{"compound": "RhAuGeSeS3", "space_group": "C2/m", "method": "DFT-PBEsol", "energy relative to the composition-weighted average of AuRhGeS4 and AuRhGeSe4 in their Imma forms [meV atom⁻¹]": 7.747}